First-principles data

Crystal, Symmetry, System, Method, Result
IrRhZnSn, F-43m, "(110) face, film 4.4 angstroms in thickness", r2SCAN meta-GGA, mean distance to the closest neighbouring atom 2.633 Å; separation of the film's two opposite outermost atomic planes 2.677 Å; shortest interatomic contact 2.601 Å
Hf3Si, -, "film, in (100) orientation,, thickness ~11 Å, Zr replacing the outermost Hf atoms", DFT (PBEsol), mean distance to the closest neighbouring atom 2.694 Å; thickness t measured between outermost atomic centres 10.03 Å; distance from a substituted site to the nearest host atom in the film 2.677 Å
ordered Cd0.4Hg0.6S0.6Se0.4, Imm2, "(010) face, film 8.5 angstroms in thickness", HSE06 hybrid DFT, mean distance to the closest neighbouring atom 2.516 Å; separation of the film's two opposite outermost atomic planes 7.047 Å; shortest interatomic contact 2.480 Å
face-centered cubic Pd, -, "(111) face, film 4.5 angstroms in thickness", r2SCAN meta-GGA, mean distance to the closest neighbouring atom 2.768 Å; separation of the film's two opposite outermost atomic planes 2.268 Å; shortest interatomic contact 2.768 Å
Co2PdNi, P-6m2, "(11-20) surface, 3.8 Å film", DFT (PBEsol), mean distance to the closest neighbouring atom 2.357 Å; separation of the film's two opposite outermost atomic planes 2.826 Å; shortest interatomic contact 2.189 Å
Ag2Sn, I4/mmm, "(100) surface, 3.6 Å film", r2SCAN meta-GGA, mean distance to the closest neighbouring atom 2.827 Å; separation of the film's two opposite outermost atomic planes 1.680 Å; shortest interatomic contact 2.820 Å
AgAuPdSn, P3m1, "(11-20) face, film 7.7 angstroms in thickness", r2SCAN meta-GGA, mean distance to the closest neighbouring atom 2.682 Å; separation of the film's two opposite outermost atomic planes 6.938 Å; shortest interatomic contact 2.603 Å
Ta4W3Mo4, C2/m, "(100) surface, 14.3 Å film", r2SCAN meta-GGA, mean distance to the closest neighbouring atom 2.689 Å; separation of the film's two opposite outermost atomic planes 12.72 Å; shortest interatomic contact 2.607 Å
Ti2Cr2C3, R-3m, "(10-11) face, film 10.1 angstroms in thickness", DFT (PBEsol), mean distance to the closest neighbouring atom 1.945 Å; separation of the film's two opposite outermost atomic planes 8.674 Å; shortest interatomic contact 1.814 Å
BaLaNi2As2, P-3m1, "(11-20) face, film 8.2 angstroms in thickness", r2SCAN meta-GGA, mean distance to the closest neighbouring atom 2.573 Å; separation of the film's two opposite outermost atomic planes 6.667 Å; shortest interatomic contact 2.287 Å
Y2RhAl4Ge2, I4/mmm, "(101) face, film 8.1 angstroms in thickness", r2SCAN meta-GGA, mean distance to the closest neighbouring atom 2.636 Å; separation of the film's two opposite outermost atomic planes 7.371 Å; shortest interatomic contact 2.472 Å
Zr5Te4, I4/m, "(101) face, film 10.8 angstroms in thickness", r2SCAN meta-GGA, mean distance to the closest neighbouring atom 2.880 Å; separation of the film's two opposite outermost atomic planes 9.575 Å; shortest interatomic contact 2.768 Å